Relaxed structures from a DFT study of these cases, among others:
- the reaction 1/2 S2(g) → S(surface) on initially bare TiN(100), after adsorbing 1.4 S per nm²
- the reaction S(g) → S(surface) on initially bare TiN(100), after adsorbing 1.4 S per nm²
- the reaction H2S(g) → S(surface) + H2(g) on initially bare TiN(100), after adsorbing 1.4 S per nm²
- the removal of one surface atom as TiS(g) on initially bare TiN(100), after adsorbing 1.4 S per nm²
- the removal of one surface atom as Ti(g) on bare TiN(100)
- the reaction 1/2 S2(g) → S(surface) on initially bare TiN(100), after adsorbing 2.8 S per nm²
- the reaction S(g) → S(surface) on initially bare TiN(100), after adsorbing 2.8 S per nm²
- the reaction H2S(g) → S(surface) + H2(g) on initially bare TiN(100), after adsorbing 2.8 S per nm²

They can include metastable forms and reference structures, such as a clean host or a free molecule. Learned potentials proposed many of the starting structures, and made any amorphous part.

The surface at one coverage (32 N, 1 S and 32 Ti atoms), relaxed in r2SCAN+rVV10 with the first 32 atoms held:
65
Lattice="8.4487 0 0 0 8.4487 0 0 0 26" pbc="T T F"
N 0 0 2
Ti 2.112 0 2
N 4.224 0 2
Ti 6.337 0 2
Ti 0 2.112 2
N 2.112 2.112 2
Ti 4.224 2.112 2
N 6.337 2.112 2
N 0 4.224 2
Ti 2.112 4.224 2
N 4.224 4.224 2
Ti 6.337 4.224 2
Ti 0 6.337 2
N 2.112 6.337 2
Ti 4.224 6.337 2
N 6.337 6.337 2
Ti 0 0 4.112
N 2.112 0 4.112
Ti 4.224 0 4.112
N 6.337 0 4.112
N 0 2.112 4.112
Ti 2.112 2.112 4.112
N 4.224 2.112 4.112
Ti 6.337 2.112 4.112
Ti 0 4.224 4.112
N 2.112 4.224 4.112
Ti 4.224 4.224 4.112
N 6.337 4.224 4.112
N 0 6.337 4.112
Ti 2.112 6.337 4.112
N 4.224 6.337 4.112
Ti 6.337 6.337 4.112
N 0 0 6.24
Ti 2.113 0 6.224
Ti 6.336 0 6.224
Ti 0 2.113 6.224
N 2.112 2.112 6.244
N 6.337 2.112 6.244
Ti 4.224 2.164 6.212
Ti 2.164 4.224 6.212
N 4.224 4.224 6.229
Ti 6.284 4.225 6.213
Ti 0 6.336 6.224
N 2.112 6.337 6.244
Ti 4.225 6.284 6.212
N 6.337 6.337 6.244
N 4.224 0 6.254
N 0 4.224 6.253
Ti 0 0.001 8.237
Ti 4.224 0.001 8.233
Ti 2.115 2.115 8.239
Ti 6.334 2.116 8.238
Ti 0.002 4.224 8.233
Ti 2.115 6.334 8.239
Ti 6.333 6.333 8.239
N 4.224 2.098 8.319
N 2.097 4.224 8.318
N 6.35 4.224 8.324
N 4.224 6.35 8.323
N 2.12 0 8.38
N 6.329 0 8.379
N 0 2.12 8.38
N 0 6.329 8.379
Ti 4.22 4.222 8.773
S 4.195 4.214 10.9

A gas (1 S and 1 Ti atoms, net moment 2 μB), relaxed in r2SCAN+rVV10:
2
pbc="F F F"
Ti 0.045 0.028 -1.036
S -0.045 -0.028 1.036

The surface at one coverage (32 N, 2 S and 32 Ti atoms), relaxed in r2SCAN+rVV10 with the first 32 atoms held:
66
Lattice="8.4487 0 0 0 8.4487 0 0 0 26" pbc="T T F"
N 0 0 2
Ti 2.112 0 2
N 4.224 0 2
Ti 6.337 0 2
Ti 0 2.112 2
N 2.112 2.112 2
Ti 4.224 2.112 2
N 6.337 2.112 2
N 0 4.224 2
Ti 2.112 4.224 2
N 4.224 4.224 2
Ti 6.337 4.224 2
Ti 0 6.337 2
N 2.112 6.337 2
Ti 4.224 6.337 2
N 6.337 6.337 2
Ti 0 0 4.112
N 2.112 0 4.112
Ti 4.224 0 4.112
N 6.337 0 4.112
N 0 2.112 4.112
Ti 2.112 2.112 4.112
N 4.224 2.112 4.112
Ti 6.337 2.112 4.112
Ti 0 4.224 4.112
N 2.112 4.224 4.112
Ti 4.224 4.224 4.112
N 6.337 4.224 4.112
N 0 6.337 4.112
Ti 2.112 6.337 4.112
N 4.224 6.337 4.112
Ti 6.337 6.337 4.112
Ti 2.163 0 6.217
N 4.224 0 6.234
Ti 6.285 0 6.216
N 2.112 2.112 6.249
Ti 4.224 2.061 6.216
N 6.336 2.112 6.249
Ti 0 2.163 6.216
N 0 4.224 6.234
Ti 2.061 4.224 6.216
Ti 6.388 4.224 6.217
Ti 0 6.285 6.216
N 2.112 6.336 6.249
N 6.336 6.336 6.249
Ti 4.224 6.388 6.216
N 0 0 6.268
N 4.225 4.224 6.268
Ti 0 0 8.231
Ti 2.112 2.113 8.246
Ti 6.336 2.111 8.246
Ti 4.225 4.224 8.231
Ti 2.112 6.335 8.246
Ti 6.337 6.338 8.246
N 2.088 0 8.324
N 6.361 0 8.322
N 0 2.088 8.323
N 4.224 2.136 8.323
N 2.136 4.224 8.322
N 6.312 4.224 8.324
N 4.224 6.312 8.323
N 0 6.361 8.323
Ti 4.223 0 8.774
Ti -0.001 4.224 8.774
S 0.01 4.223 10.883
S 4.234 8.447 10.883

The surface at one coverage (32 N, 4 S and 32 Ti atoms), relaxed in r2SCAN+rVV10 with the first 32 atoms held:
68
Lattice="8.4487 0 0 0 8.4487 0 0 0 26" pbc="T T F"
N 0 0 2
Ti 2.112 0 2
N 4.224 0 2
Ti 6.337 0 2
Ti 0 2.112 2
N 2.112 2.112 2
Ti 4.224 2.112 2
N 6.337 2.112 2
N 0 4.224 2
Ti 2.112 4.224 2
N 4.224 4.224 2
Ti 6.337 4.224 2
Ti 0 6.337 2
N 2.112 6.337 2
Ti 4.224 6.337 2
N 6.337 6.337 2
Ti 0 0 4.112
N 2.112 0 4.112
Ti 4.224 0 4.112
N 6.337 0 4.112
N 0 2.112 4.112
Ti 2.112 2.112 4.112
N 4.224 2.112 4.112
Ti 6.337 2.112 4.112
Ti 0 4.224 4.112
N 2.112 4.224 4.112
Ti 4.224 4.224 4.112
N 6.337 4.224 4.112
N 0 6.337 4.112
Ti 2.112 6.337 4.112
N 4.224 6.337 4.112
Ti 6.337 6.337 4.112
N 0 0 6.18
N 2.113 2.113 6.23
Ti 4.224 2.112 6.249
N 6.336 2.113 6.23
Ti 2.113 4.224 6.249
Ti 6.337 4.224 6.249
N 2.113 6.336 6.231
Ti 4.224 6.337 6.249
N 6.336 6.336 6.23
Ti 2.055 0 6.26
N 4.224 0 6.271
Ti 6.393 0 6.259
Ti 0 2.055 6.26
N 0 4.224 6.271
N 4.225 4.224 6.268
Ti 0 6.394 6.259
N 2.13 0 8.245
N 6.317 0 8.244
N 0.001 2.131 8.245
N 0.001 6.318 8.245
Ti 4.225 0 8.262
N 4.225 2.105 8.344
Ti 0 4.225 8.262
N 2.106 4.224 8.344
Ti 4.225 4.224 8.26
N 6.344 4.225 8.344
N 4.225 6.344 8.344
Ti 2.052 2.052 8.6
Ti 6.398 2.051 8.6
Ti 2.051 6.397 8.599
Ti 6.398 6.398 8.599
Ti 0.003 8.448 9.545
S 1.577 1.578 10.711
S 6.871 1.575 10.711
S 1.578 6.871 10.711
S 6.874 6.872 10.711

The surface at one coverage (32 N, 6 S and 32 Ti atoms), relaxed in r2SCAN+rVV10 with the first 32 atoms held:
70
Lattice="8.4487 0 0 0 8.4487 0 0 0 26" pbc="T T F"
N 0 0 2
Ti 2.112 0 2
N 4.224 0 2
Ti 6.337 0 2
Ti 0 2.112 2
N 2.112 2.112 2
Ti 4.224 2.112 2
N 6.337 2.112 2
N 0 4.224 2
Ti 2.112 4.224 2
N 4.224 4.224 2
Ti 6.337 4.224 2
Ti 0 6.337 2
N 2.112 6.337 2
Ti 4.224 6.337 2
N 6.337 6.337 2
Ti 0 0 4.112
N 2.112 0 4.112
Ti 4.224 0 4.112
N 6.337 0 4.112
N 0 2.112 4.112
Ti 2.112 2.112 4.112
N 4.224 2.112 4.112
Ti 6.337 2.112 4.112
Ti 0 4.224 4.112
N 2.112 4.224 4.112
Ti 4.224 4.224 4.112
N 6.337 4.224 4.112
N 0 6.337 4.112
Ti 2.112 6.337 4.112
N 4.224 6.337 4.112
Ti 6.337 6.337 4.112
N 6.321 2.097 6.152
N 0.016 4.24 6.152
N 2.13 6.354 6.193
N 4.206 8.431 6.193
Ti 6.297 0.005 6.307
N 8.434 0.02 6.26
N 2.092 2.126 6.259
Ti 4.229 2.073 6.306
Ti 8.422 2.139 6.273
N 4.244 4.21 6.259
Ti 6.363 4.198 6.273
Ti 2.108 4.264 6.307
Ti 0.039 6.332 6.306
N 6.351 6.317 6.259
Ti 4.211 6.35 6.365
Ti 2.126 8.435 6.365
N 4.069 2.112 8.245
N 8.428 2.134 8.211
N 2.268 4.225 8.245
N 6.358 4.203 8.211
N 0.001 6.492 8.245
N 6.335 8.293 8.245
N 1.956 0.156 8.36
N 4.381 6.18 8.361
Ti 8.308 0.143 8.534
Ti 1.968 2.253 8.536
Ti 4.369 4.083 8.537
Ti 6.478 6.192 8.538
Ti 3.169 7.393 9.291
Ti 5.314 1.09 9.407
Ti 1.023 5.247 9.407
Ti 7.396 3.165 9.698
S 7.425 0.924 10.643
S 1.188 3.136 10.643
S 5.15 3.2 10.643
S 7.362 5.41 10.643
S 2.114 6.338 10.991
S 4.223 8.447 10.991

The surface at one coverage (32 N, 8 S and 32 Ti atoms), relaxed in r2SCAN+rVV10 with the first 32 atoms held:
72
Lattice="8.4487 0 0 0 8.4487 0 0 0 26" pbc="T T F"
N 0 0 2
Ti 2.112 0 2
N 4.224 0 2
Ti 6.337 0 2
Ti 0 2.112 2
N 2.112 2.112 2
Ti 4.224 2.112 2
N 6.337 2.112 2
N 0 4.224 2
Ti 2.112 4.224 2
N 4.224 4.224 2
Ti 6.337 4.224 2
Ti 0 6.337 2
N 2.112 6.337 2
Ti 4.224 6.337 2
N 6.337 6.337 2
Ti 0 0 4.112
N 2.112 0 4.112
Ti 4.224 0 4.112
N 6.337 0 4.112
N 0 2.112 4.112
Ti 2.112 2.112 4.112
N 4.224 2.112 4.112
Ti 6.337 2.112 4.112
Ti 0 4.224 4.112
N 2.112 4.224 4.112
Ti 4.224 4.224 4.112
N 6.337 4.224 4.112
N 0 6.337 4.112
Ti 2.112 6.337 4.112
N 4.224 6.337 4.112
Ti 6.337 6.337 4.112
N 8.431 0.018 6.13
N 2.094 2.13 6.13
N 4.206 4.242 6.13
N 6.319 6.354 6.13
N 6.344 2.105 6.173
N 0.007 4.217 6.173
N 2.119 6.33 6.172
N 4.231 8.442 6.173
Ti 0.01 2.102 6.359
Ti 2.122 4.214 6.359
Ti 4.234 6.326 6.359
Ti 6.347 8.438 6.359
Ti 2.106 0.007 6.671
Ti 4.218 2.119 6.671
Ti 6.33 4.231 6.671
Ti 8.442 6.343 6.671
N 6.332 0.004 8.303
N 3.08 1.144 8.256
N 8.444 2.116 8.303
N 5.192 3.256 8.256
N 2.107 4.229 8.303
N 7.304 5.369 8.256
N 4.22 6.341 8.303
N 0.967 7.481 8.256
Ti 6.666 1.782 9.116
Ti 0.33 3.894 9.115
Ti 2.442 6.006 9.115
Ti 4.554 8.118 9.116
Ti 1.375 0.736 9.348
Ti 3.487 2.848 9.348
Ti 5.6 4.96 9.348
Ti 7.712 7.073 9.348
S 4.885 1.451 10.749
S 6.998 3.563 10.749
S 0.661 5.675 10.749
S 2.773 7.787 10.749
S 7.979 0.47 10.831
S 1.642 2.582 10.831
S 3.754 4.694 10.831
S 5.867 6.806 10.831

The surface at one coverage (32 N, 12 S and 32 Ti atoms), relaxed in r2SCAN+rVV10 with the first 32 atoms held:
76
Lattice="8.4487 0 0 0 8.4487 0 0 0 26" pbc="T T F"
N 0 0 2
Ti 2.112 0 2
N 4.224 0 2
Ti 6.337 0 2
Ti 0 2.112 2
N 2.112 2.112 2
Ti 4.224 2.112 2
N 6.337 2.112 2
N 0 4.224 2
Ti 2.112 4.224 2
N 4.224 4.224 2
Ti 6.337 4.224 2
Ti 0 6.337 2
N 2.112 6.337 2
Ti 4.224 6.337 2
N 6.337 6.337 2
Ti 0 0 4.112
N 2.112 0 4.112
Ti 4.224 0 4.112
N 6.337 0 4.112
N 0 2.112 4.112
Ti 2.112 2.112 4.112
N 4.224 2.112 4.112
Ti 6.337 2.112 4.112
Ti 0 4.224 4.112
N 2.112 4.224 4.112
Ti 4.224 4.224 4.112
N 6.337 4.224 4.112
N 0 6.337 4.112
Ti 2.112 6.337 4.112
N 4.224 6.337 4.112
Ti 6.337 6.337 4.112
N 2.098 2.108 6.139
N 6.341 2.126 6.139
N 6.322 6.332 6.139
N 2.116 6.351 6.139
N 4.234 0.003 6.164
N 0.01 4.227 6.164
N 4.221 4.214 6.164
N 8.446 8.439 6.164
Ti 0.026 2.069 6.377
Ti 6.38 4.198 6.377
Ti 4.251 6.293 6.377
Ti 2.155 8.422 6.377
Ti 6.25 0.074 6.609
Ti 4.15 2.198 6.608
Ti 2.026 4.298 6.609
Ti 8.374 6.423 6.608
N 0.016 1.95 8.299
N 6.498 4.208 8.299
N 4.24 6.175 8.299
N 2.274 8.433 8.299
S 5.273 1.311 8.56
S 2.913 3.176 8.56
S 1.049 5.535 8.56
S 7.138 7.4 8.56
Ti 1.518 1.288 9.359
Ti 7.161 2.706 9.359
Ti 5.743 5.512 9.359
Ti 2.937 6.93 9.359
N 6.875 1.235 10.813
N 2.989 1.573 10.813
N 2.651 5.459 10.813
N 7.214 5.797 10.813
Ti 4.916 1.218 11.07
S 0.458 3.136 11.08
Ti 3.006 3.533 11.07
S 5.312 3.766 11.08
Ti 0.691 5.442 11.07
S 4.682 7.361 11.08
Ti 7.231 7.757 11.07
S 1.088 7.991 11.08
S 6.808 1.161 12.533
S 3.063 1.64 12.533
S 2.584 5.386 12.533
S 7.287 5.864 12.533
